Simulation summary

Formula; System; Functional; Remark; Result
single Cl atom inserted into amorphous Ru50Ta50; in one cell, at the highest saddle of the easiest endless path, with nearby atoms Ru 2.32, Ta 2.39, Ru 2.49, Ru 2.50, Ta 2.60, Ta 2.61 Å away, without zero-point energy; RPBE on rescaled r²SCAN geometries; "not checked against measurements; for H in metallic glasses such barriers are mostly above the measured ones; a learned potential made the glass"; "permeation activation energy (per atom, referenced to gas-phase Cl2) 3.22 eV; Ea for diffusion 2.04 eV"
single F atom inserted into amorphous TiN; in one cell, at the highest saddle of the easiest endless path, with nearby atoms Ti 1.94, Ti 2.05, N 2.16, Ti 2.25 Å away, without zero-point energy; r²SCAN; "not checked against measurements; a cell of the glass isn't fully settled; for H in metallic glasses such barriers are mostly above the measured ones; a learned potential made the glass"; permeation activation energy (per atom, referenced to gas-phase F2) -1.43 eV
single Cl atom inserted into amorphous Ti35Si22N43; in one cell, at the highest saddle of the easiest endless path, with nearby atoms Ti 2.37, Ti 2.38, N 2.42, N 2.42, Ti 2.44, N 2.49, Ti 2.55 Å away, without zero-point energy; RPBE on rescaled r²SCAN geometries; "not checked against measurements; for H in metallic glasses such barriers are mostly above the measured ones; a learned potential made the glass"; permeation activation energy (per atom, referenced to gas-phase Cl2) 3.11 eV
single H atom inserted into amorphous Ta50N32O18; avg. over cells, w/o ZPE; r²SCAN; "not checked against measurements; for H in metallic glasses such barriers are mostly above the measured ones; a learned potential made the glass"; "permeation activation energy (per atom, referenced to gas-phase H2) 0.61 eV; Ea for diffusion 1.25 eV"
single O atom inserted into amorphous Ta36Si14N50; in one cell, at the highest saddle of the easiest endless path, with nearby atoms Si 1.67, Ta 2.02, Ta 2.08 Å away, without zero-point energy; PBEsol on rescaled r²SCAN geometries; "not checked against measurements; one hop may have a higher saddle; the chain of hops may not join up in DFT; for H in metallic glasses such barriers are mostly above the measured ones; a learned potential made the glass"; "permeability activation energy EΦ per atom referenced to ³O2(g) -1.59 eV; Ea for diffusion 2.36 eV"
single F atom inserted into amorphous Ti42Si8N50; in one cell, at the highest saddle of the easiest endless path, with nearby atoms Ti 1.97, Ti 2.01, N 2.15, N 2.25 Å away, without zero-point energy; r²SCAN; "not checked against measurements; for H in metallic glasses such barriers are mostly above the measured ones; a learned potential made the glass"; "permeation activation energy (per atom, referenced to gas-phase F2) -1.80 eV; Ea for diffusion 3.07 eV"
single O atom inserted into amorphous Ta50Si20N30; avg. over cells, w/o ZPE; PBEsol on rescaled r²SCAN geometries; "not checked against measurements; for H in metallic glasses such barriers are mostly above the measured ones; a learned potential made the glass"; permeability activation energy EΦ per atom referenced to ³O2(g) -1.15 eV
single N atom inserted into amorphous Ru50Ta50; avg. over cells, w/o ZPE; PBEsol on rescaled r²SCAN geometries; "not checked against measurements; for H in metallic glasses such barriers are mostly above the measured ones; a learned potential made the glass"; "permeation activation energy (per atom, referenced to gas-phase N2) -0.36 eV; Ea for diffusion 1.73 eV"
an extra Cl atom in amorphous Ta4N5; in one cell, at the highest saddle of the easiest endless path, with nearby atoms Ta 2.36, N 2.38, N 2.43, N 2.52, N 2.52, Ta 2.58, Ta 2.63, Ta 2.99 Å away, without zero-point energy; RPBE on rescaled r²SCAN geometries; "not checked against measurements; for H in metallic glasses such barriers are mostly above the measured ones; a learned potential made the glass"; permeation activation energy (per atom, referenced to gas-phase Cl2) 3.25 eV
single O atom inserted into amorphous Ta50C25N25; single cell, highest saddle point on the lowest-barrier percolation path, Ta neighbors at 2.04, 2.08 and 2.09 Å, no ZPE correction; r²SCAN; "not checked against measurements; for H in metallic glasses such barriers are mostly above the measured ones; a learned potential made the glass"; "permeability activation energy EΦ per atom referenced to ³O2(g) -1.53 eV; Ea for diffusion 2.36 eV"
single O atom inserted into amorphous Ti42Si8N50; in one cell, at the highest saddle of the easiest endless path, with nearby atoms Ti 2.01, Si 2.02, Ti 2.03 Å away, without zero-point energy; r²SCAN; "not checked against measurements; for H in metallic glasses such barriers are mostly above the measured ones; a learned potential made the glass"; "permeability activation energy EΦ per atom referenced to ³O2(g) -2.67 eV; Ea for diffusion 2.03 eV"
an extra F atom in amorphous Mo2C; mean over cells, without zero-point energy; r²SCAN; "not checked against measurements; an unconverged hop may be higher; for H in metallic glasses such barriers are mostly above the measured ones; a learned potential made the glass"; permeation activation energy (per atom, referenced to gas-phase F2) 0.18 eV
single O atom inserted into amorphous TaC; single cell, highest saddle point on the lowest-barrier percolation path, Ta neighbors at 1.95, 1.96 and 1.99 Å, no ZPE correction; RPBE on rescaled r²SCAN geometries; "not checked against measurements; for H in metallic glasses such barriers are mostly above the measured ones; a learned potential made the glass"; permeability activation energy EΦ per atom referenced to ³O2(g) 0.35 eV
single O atom inserted into amorphous W4N; in one cell, at the highest saddle of the easiest endless path, with nearby atoms W 2.00, W 2.00, W 2.10, W 2.11 Å away, without zero-point energy; PBEsol on rescaled r²SCAN geometries; "not checked against measurements; for H in metallic glasses such barriers are mostly above the measured ones; a learned potential made the glass"; permeability activation energy EΦ per atom referenced to ³O2(g) -0.89 eV
single O atom inserted into amorphous Ru37Ta37N26; avg. over cells, w/o ZPE; RPBE on rescaled r²SCAN geometries; "not checked against measurements; an unconverged hop may be higher; for H in metallic glasses such barriers are mostly above the measured ones; a learned potential made the glass"; "permeability activation energy EΦ per atom referenced to ³O2(g) -0.45 eV; Ea for diffusion 2.27 eV"
single F atom inserted into amorphous Ta36Si14N50; avg. over cells, w/o ZPE; RPBE on rescaled r²SCAN geometries; "not checked against measurements; a cell of the glass isn't fully settled; for H in metallic glasses such barriers are mostly above the measured ones; a learned potential made the glass"; "permeation activation energy (per atom, referenced to gas-phase F2) -0.85 eV; Ea for diffusion 2.50 eV"
single H atom inserted into amorphous Pd80Si20; single cell, highest saddle point on the lowest-barrier percolation path, Pd neighbors at 1.70, 1.71 and 1.81 Å, no ZPE correction; RPBE on rescaled r²SCAN geometries; "the same calculation in r2SCAN missed its lab check on diffusion barriers; for H in metallic glasses such barriers are mostly above the measured ones; a learned potential made the glass"; "permeation activation energy (per atom, referenced to gas-phase H2) 0.33 eV; Ea for diffusion 0.33 eV"
an extra H atom in amorphous Ti42Si8N50; in one cell, at the highest saddle of the easiest endless path, with nearby atoms Ti 1.84, Ti 2.00, Ti 2.14 Å away, without zero-point energy; r²SCAN; "not checked against measurements; for H in metallic glasses such barriers are mostly above the measured ones; a learned potential made the glass"; "permeation activation energy (per atom, referenced to gas-phase H2) 1.21 eV; Ea for diffusion 1.99 eV"
single N atom inserted into amorphous Ta36Si14N50; in one cell, at the highest saddle of the easiest endless path, with nearby atoms Si 1.66, Ta 2.03, Ta 2.05 Å away, without zero-point energy; RPBE on rescaled r²SCAN geometries; "not checked against measurements; a cell of the glass isn't fully settled; exchange with the host's own atoms wasn't searched, and may be easier; for H in metallic glasses such barriers are mostly above the measured ones; a learned potential made the glass"; "permeation activation energy (per atom, referenced to gas-phase N2) 1.27 eV; Ea for diffusion 2.47 eV"
an extra Cl atom in amorphous Ti42Si8N50; in one cell, at the highest saddle of the easiest endless path, with nearby atoms Si 2.16, Ti 2.23, Si 2.37, Ti 2.43, Ti 2.54 Å away, without zero-point energy; PBEsol on rescaled r²SCAN geometries; "not checked against measurements; for H in metallic glasses such barriers are mostly above the measured ones; a learned potential made the glass"; permeation activation energy (per atom, referenced to gas-phase Cl2) 1.59 eV
single O atom inserted into amorphous WN; avg. over cells, w/o ZPE; r²SCAN; "not checked against measurements; one hop may have a higher saddle; an unconverged hop may be higher; leaves out a cell with no converged saddle; for H in metallic glasses such barriers are mostly above the measured ones; a learned potential made the glass"; permeability activation energy EΦ per atom referenced to ³O2(g) -0.03 eV
single F atom inserted into amorphous MoN; in one cell, at the highest saddle of the easiest endless path, with nearby atoms Mo 2.06, Mo 2.07, Mo 2.14, N 2.21, N 2.23, N 2.33, Mo 2.51 Å away, without zero-point energy; RPBE on rescaled r²SCAN geometries; "not checked against measurements; for H in metallic glasses such barriers are mostly above the measured ones; a learned potential made the glass"; permeation activation energy (per atom, referenced to gas-phase F2) 0.20 eV
an extra Cl atom in amorphous Ta2N; in one cell, at the highest saddle of the easiest endless path, with nearby atoms Ta 2.37, Ta 2.37, Ta 2.37, Ta 2.38, Ta 2.63, Ta 2.78 Å away, without zero-point energy; PBEsol on rescaled r²SCAN geometries; "not checked against measurements; a cell of the glass isn't fully settled; for H in metallic glasses such barriers are mostly above the measured ones; a learned potential made the glass"; "permeation activation energy (per atom, referenced to gas-phase Cl2) 2.54 eV; Ea for diffusion 3.39 eV"
single N atom inserted into amorphous Ta2N; in one cell, at the highest saddle of the easiest endless path, with nearby atoms Ta 1.98, Ta 2.01, Ta 2.01, Ta 2.02 Å away, without zero-point energy; r²SCAN; "not checked against measurements; exchange with the host's own atoms wasn't searched, and may be easier; for H in metallic glasses such barriers are mostly above the measured ones; a learned potential made the glass"; "permeation activation energy (per atom, referenced to gas-phase N2) -0.40 eV; Ea for diffusion 1.92 eV"